DFT results

According to r2SCAN+D3(BJ), a 2D sheet of In2TeSe in Pmn21, no. 31 (2-layer stack) has a hole mass (harmonic mean over directions) of 2.376 m_e.